{"compound": "MgZn2WN4", "space_group": "I-42m", "system": "(100) surface, 4.7 Å film", "method": "r2SCAN", "EA [eV]": 5.0}
{"compound": "CaPb2O2Cl2", "system": "In substituting for Pb in a sheet, 1 in 10", "method": "LDA", "remark": "doubtful", "EA [eV]": 4.8}
{"compound": "Sn2Mo2S5Se3", "space_group": "Cm", "system": "sheet, 1 layer", "method": "r2SCAN+D3(BJ)", "remark": "doubtful", "EA [eV]": 5.2}
{"compound": "AsSeCl", "space_group": "P63mc", "system": "two-dimensional structure, 1 layer", "method": "LDA", "remark": "doubtful", "EA [eV]": 5.3}
{"compound": "Tl2HgBr4 (001) surface", "space_group": "C2/m", "system": "14.8 Å film", "method": "HSE06", "EA [eV]": 3.2}
{"compound": "Ba2PbF6", "space_group": "Immm", "system": "(100) surface, 6.4 Å film", "method": "PBEsol", "EA [eV]": 1.0}
{"compound": "InSb2Se (010) surface", "space_group": "P-1", "system": "14.0 Å film", "method": "HSE06", "EA [eV]": 3.8}
{"compound": "barium metatantalate (BaTa2O6)", "space_group": "P-31m", "system": "(11-20) facet, 8.0 Å film", "method": "BEEF-vdW", "EA [eV]": 3.5}
{"compound": "MgZn2O3 (11-20) surface", "space_group": "P-3m1", "system": "4.5 Å film", "method": "HISS", "EA [eV]": 3.7}
{"compound": "dibarium silicide (Ba2Si)", "space_group": "Pnma", "system": "(001) facet, 5.0 Å film", "method": "HSE12s", "EA [eV]": 1.7}
{"compound": "indium sulphide (In2S3)", "space_group": "Pbam", "system": "two-dimensional structure, 2 layers", "method": "HSE06+D3(BJ)", "EA [eV]": 4.4}
{"compound": "BaWN3 (010) surface", "space_group": "C2/m", "system": "5.8 Å film", "method": "r2SCAN", "EA [eV]": 1.7}
{"compound": "VTeSe4", "space_group": "C2/m", "system": "two-dimensional structure, 1 layer", "method": "HSE06+D3(BJ)", "remark": "doubtful", "EA [eV]": 5.5}
{"compound": "Ba2Se3", "space_group": "P-1", "system": "(010) surface, 19.6 Å film", "method": "PBEsol", "EA [eV]": 2.1}
{"compound": "dimagnesium tricarbide (Mg2C3)", "space_group": "C2/m", "system": "(010) facet, 14.0 Å film", "method": "r2SCAN+rVV10", "EA [eV]": 2.3}
{"compound": "Cs2SrZn2S4 (110) surface", "space_group": "C2/m", "system": "11.8 Å film", "method": "HSE06", "EA [eV]": 2.1}
{"compound": "RhNbO4 (010) surface", "space_group": "P2/c", "system": "11.4 Å film", "method": "r2SCAN", "EA [eV]": 5.7}
{"compound": "AcZnPO", "space_group": "P4/nmm", "system": "(100) surface, 14.3 Å film", "method": "HSE06", "EA [eV]": 2.4}
{"compound": "SiBiTe3", "system": "two-dimensional structure", "method": "HSE06", "EA [eV]": 3.8}
{"compound": "Mg2Zn3SSe4", "space_group": "Cm", "system": "(010) surface, 8.1 Å film", "method": "r2SCAN", "EA [eV]": 3.3}
{"compound": "LiScSi2O6 pyroxene (001) surface", "space_group": "C2/c", "system": "7.5 Å film", "method": "PBEsol", "EA [eV]": 3.6}
{"compound": "SnP2O6F2", "space_group": "P-3", "system": "two-dimensional structure, 2 layers", "method": "LDA", "EA [eV]": 4.2}
{"compound": "Rb2TeAt6 (101) surface", "space_group": "I4/m", "system": "6.7 Å film", "method": "MS1", "EA [eV]": 4.0}
{"compound": "YTaN2O (100) surface", "space_group": "Pnma", "system": "5.7 Å film", "method": "PBEsol", "EA [eV]": 2.7}
{"compound": "Cd4HgS2Se3 (11-20) surface", "space_group": "R3m", "system": "6.4 Å film", "method": "HSE12", "EA [eV]": 3.8}
{"compound": "Bi2S2Se", "space_group": "R-3m", "system": "sheet, 2 layers", "method": "r2SCAN+D4", "EA [eV]": 5.2}
{"compound": "Fr2RbLuF6 (110) surface", "space_group": "Fm-3m", "system": "13.6 Å film", "method": "HSE06", "EA [eV]": 1.4}
{"compound": "hafnium germanate (HfGeO4)", "space_group": "Cmmm", "system": "(010) facet, 6.6 Å film", "method": "r2SCAN", "EA [eV]": 5.2}
{"compound": "Ge2AlTaO6", "system": "point defect Bi_Ge in a sheet, 1 in 6", "method": "PBEsol", "remark": "doubtful", "EA [eV]": 3.1}
{"compound": "lithium hexafluorophosphate (LiPF6)", "space_group": "Fm-3m", "system": "(001) facet, 14.6 Å film", "method": "HSE06", "EA [eV]": 1.4}
{"compound": "ferrous selenate (FeSeO4)", "space_group": "Pmn21", "system": "(100) facet, 11.9 Å film", "method": "HSE06", "remark": "not the ground state", "EA [eV]": 4.2}
{"compound": "Cd3Zn2S2Se3 (11-20) surface", "space_group": "R3m", "system": "4.1 Å film", "method": "HSE06", "EA [eV]": 3.4}